Calculated properties

1. solid Ga(C8H20N3)Cl2 (C8H20N3 has SMILES CN(C)CC[N-]CCN(C)C), molecular crystal, space group P21/c, 4 formula units per primitive cell, an ordered model of a disordered crystal: r²SCAN-D4//rev-vdW-DF2 (remark: the same calculation in rev-vdW-DF2 missed its lab check on differences between like compounds) static sublimation energy without vibrational contributions 97.1 kJ/mol, sublimation enthalpy at 298 K, estimated as the static lattice energy magnitude minus 2RT 92.2 kJ/mol, dispersion component (D4) of the static energy of sublimation 57.8 kJ/mol